Simulation summary

CN* on W(110), 1.14 nm² of surface per periodic cell; rev-vdW-DF2; work function of the adsorbate-covered surface at 0.9 per nm²: 5.07 eV; mean Bader partial charge summed over each adsorbate, at 0.9 adsorbates per square nanometer: -1.49 e; work function of the adsorbate-covered surface at 1.8 per nm²: 5.07 eV; mean Bader partial charge summed over each adsorbate, at 1.8 adsorbates per square nanometer: -1.50 e; work function of the adsorbate-covered surface at 2.6 per nm²: 5.08 eV; mean Bader partial charge summed over each adsorbate, at 2.6 adsorbates per square nanometer: -1.48 e
Al(CH3CH(CH2)CH3)2* + Ta(CH3)3Cl2* → Al(CH3CH(CH2)CH3)2Cl* + Ta(CH3)3Cl* on the Al-terminated Al3Ta(110) surface; RPBE//rev-vdW-DF2 (remark: an adsorbed state has a lower form, perhaps behind a barrier; a lower minimum lies just before the saddle; further bonds break past the saddle); Ea relative to separately adsorbed reactants: 0.32 eV
SiBr(a) → Br(a) + Si(a) on the NbSi2(10-12) surface terminated by Si; r²SCAN+rVV10//rev-vdW-DF2 (remark: the same calculation in rev-vdW-DF2 missed its lab check; no saddle, as the path falls straight to the products); E_max(proposed path) − E(adsorbed reactant): 0.72 eV
lanthanum-doped wurtzite AlN (16.7% of cation sites) with dopants filling consecutive basal planes in turn, Al40La8N48 periodic cell, no epitaxial constraint, relaxed lattice; r²SCAN+rVV10; density: 4.165 g/cm3; effective polar-mode frequency perpendicular to the c-axis: 506 1/cm; effective polar phonon frequency (∥ c): 496 1/cm